DFT results

Formula & Case & Method & Remark & Result \\
\hline
Zn and Zr co-doped wurtzite GaN (25% and 25% of cation sites, respectively) & stress-free, one quasi-random Ga24Zn12Zr12N48 cell, single domain & r2SCAN+rVV10 & this method missed its lab check & piezoelectric constant d33 23.7 pm/V; piezoelectric constant d31 -8.5 pm/V; piezoelectric constant d15 -4.1 pm/V; piezoelectric constant d33,f of a clamped film (along c) 13.51 pm/V \\
ZrO2 (polar orthorhombic, No. 29) doped with In and Ta on 12.5% and 12.5% of the cation sites respectively & stress-free, one quasi-random Zr24In4Ta4O64 cell, single domain, axis 1 the long one and 3 along the polarization as counted from fluorite & r2SCAN+rVV10 & not checked against measurements & piezoelectric constant d33 -2.9 pm/V; piezoelectric constant d31 -5.9 pm/V; piezoelectric constant d32 -2.2 pm/V; piezoelectric constant d15 -4.3 pm/V; piezoelectric constant d24 7.9 pm/V; piezoelectric constant d33,f of a clamped film (along c) -5.11 pm/V \\